DFT results

formula, space group, case, functional, lattice thermal conductivity κL in the a direction [W/mK], b-axis lattice thermal conductivity [W/mK], κ_lat (c axis) [W/mK]
Y3MnGaS7 (yttrium manganese gallium sulfide), P6_3, for T = 600 K, r2SCAN, 0.92, 0.92, 1.4
AuGeAs, C2, for T = 300 K, r2SCAN, 15, 24, 25
scheelite ZrGeO4, -, for T = 600 K, r2SCAN, 7.5, 7.5, 5.0
BaCa2Te3 (barium calcium telluride), P-3m1, for T = 600 K, r²SCAN+rVV10, 2.0, 2.0, 2.2